Simulation summary

r2SCAN+U run on anatase TiO2 [I41/amd] finished: shear modulus G = 62 GPa, Young's modulus (Y) = 170 GPa [experiment: TiO2 (phase not stated): Young's modulus 289.4 GPa (single crystal); TiO2 (rutile, P42/mnm): shear modulus 113.1 GPa]
r2SCAN meta-GGA run on VMn3 [Immm] finished: shear modulus G = 46 GPa, Young's modulus (Y) = 119 GPa
r2SCAN+U run on LiCuO2 [C2/m] finished: shear modulus G = 49 GPa, Young's modulus (Y) = 126 GPa
r2SCAN meta-GGA run on Mn4Ni3Cu8Au [P4/mmm] finished: shear modulus G = 55 GPa, Young's modulus (Y) = 147 GPa